Calculations on the (100) surface of Ti5Ge (Cmmm) (3.9 Å film) with PBEsol yield a calculated energy band gap of 0.00 eV.
Calculations on the (100) facet of B19 MoRh (13.1 Å thick) with HSE03 (remark: doubtful: it includes the strain energy of another functional's geometry) yield a surface formation energy of 2.47 J m-2.
With HSE06, we obtain for a neutral Ti-on-Nb antisite in Ti2NbCo3 (Imma) (24-atom cell, from the pure elements) (remark: doubtful: it includes the strain energy of another functional's geometry) a defect formation energy of -0.38 eV.
Calculations on the (110) facet of Ti4CoAg (#123) (8.3 Å thick) with r2SCAN yield a surface formation energy of 1.97 J m-2.
Calculations on Br incorporated on the Se sublattice (Br_Se) (site 1 of 3) in Mo4Se3Te5 (#6) (1/6 substitution) with SCAN yield a calculated width of the largest electronic gap close to EF of 0.531 eV and a calculated occupied-unoccupied gap of 0.000 eV.
Calculations on Bi incorporated on the Sb sublattice (Bi_Sb) (4-fold site) in LaCuPdSb2 (#67) (1/12 substitution) with PET-OMAD-S (machine-learned potential) yield an energy of substitution of 0.41 eV.
Calculations on the (010) surface of Ag5In2Sn2 (P-1) (5.1 Å film) with PBEsol yield a surface formation energy of 0.64 J m-2.
With r2SCAN, we obtain for the (100) surface of BaAgSeF (P4/nmm) (6.5 Å film) a surface formation energy of 0.66 J m-2.
Calculations on Ni3Si4 (R-3m) with MACE-MPA-0 (machine-learned potential) yield a volume of 13.2 Å^3/atom.
With PBEsol+D3, we obtain for Mg2Ge2PSb3 (#5) a formation enthalpy of -0.08 eV/atom.
Calculations on a neutral vacant Te site (Va_Te) (site 2 of 2) in WMoS2SeTe (#156) (36-atom supercell, elemental reference states) with r2SCAN+rVV10 yield a defect formation energy of 1.52 eV.
With PBEsol, we obtain for the (110) facet of TaW2Mo4 (#107) (11.1 Å thick) a work function of 4.66 eV.